DFT results

r2SCAN+D3(BJ) run on Mg3Zn5S8 (P3m1), N incorporated on the S sublattice (site 5 of 8), 1 in 24 (remark: doubtful: the moment doesn't fit the electron count, so bands are partly filled on this k-mesh) finished: net spin magnetic moment per cell = 0.502 μB, largest local spin magnetic moment μ_spin = 0.286 μB
RS-DDH run on Hf2PtS5Se (P3m1), As incorporated on the Se sublattice, 1 in 4 (remark: doubtful) finished: net spin magnetic moment per cell = 0.000 μB, largest local spin magnetic moment μ_spin = 0.000 μB
r2SCAN+D3(BJ) run on α-La2W2O9, Bi incorporated on the W sublattice (5-fold site), 1 in 4 finished: net spin magnetic moment per cell = 1 μB, largest local spin magnetic moment μ_spin = 0.527 μB
DFT-r2SCAN run on CoNi2Cu2Al5 (P4mm), Zn incorporated on the Al sublattice (next to 6 Al, 4 Co and 4 Cu), 1 in 20 (remark: doubtful) finished: net spin magnetic moment per cell = 2.393 μB
DFT-PBEsol run on CsFeF4 (Pbcm), Co incorporated on the Fe sublattice, 25% Co (remark: not the ground state; doubtful: the moment doesn't fit the electron count, so bands are partly filled on this k-mesh) finished: net spin magnetic moment per cell = 18.65 μB, largest local spin magnetic moment μ_spin = 3.968 μB
r2SCAN+D3(BJ) run on CdSnPAs (P1), neutral vacant P site, 32-atom cell (remark: doubtful: the moment doesn't fit the electron count, so bands are partly filled on this k-mesh) finished: net spin magnetic moment per cell = 0.833 μB, largest local spin magnetic moment μ_spin = 0.091 μB
r2SCAN+rVV10 run on Sr2MnGe2O7 (P-421m), neutral Ge-on-Sr antisite, 48-atom cell finished: net spin magnetic moment per cell = 20 μB, largest local spin magnetic moment μ_spin = 4.176 μB
TM run on Li5PbNb2O8 (P2), close pair (remark: doubtful: the moment doesn't fit the electron count, so bands are partly filled on this k-mesh) finished: net spin magnetic moment per cell = 0.667 μB, largest local spin magnetic moment μ_spin = 0.110 μB